4H-SiC (P63mc) with Ge on 2.78% of the Si sites (1.3×10²¹ cm⁻³), periodic array of neutral dopants, site beside 4 C (hexagonal), at the undoped r2SCAN lattice, site symmetry 3m / DFT-r2SCAN (remark: not checked against measurements; another form is close in energy, and other methods may prefer it) / (c − c₀)/c₀ expected on cell optimisation 0.137 % / stress-free strain perpendicular to c 0.138 % / relative change in lattice parameter per unit dopant concentration 1.02 Å³ / computed bandgap variation arising from impurity-induced lattice strain alone 0.000 eV